According to HSE06, the (11-20) facet of Ag2Pd7 (P-31m) (9.6 Å thick film) (remark: doubtful) has a density of states within about 0.2 eV of the Fermi level of 0.705 states/eV per atom. According to HSE06, Sr7Ca3 (P-1) has a density of states within about 0.2 eV of the Fermi level of 1.002 states/eV per atom. At the HSE06 level, the (1 1 0) facet of AgPdZr (I4mm) (9.8 Å thick film) shows a density of states within about 0.2 eV of the Fermi level of 0.458 states/eV per atom. According to PBEsol, a (100)-oriented slab of PdYBC (thickness ≈ 9 Å, indices referred to the ordered cell) has a density of states within about 0.2 eV of the Fermi level of 0.233 states/eV per atom.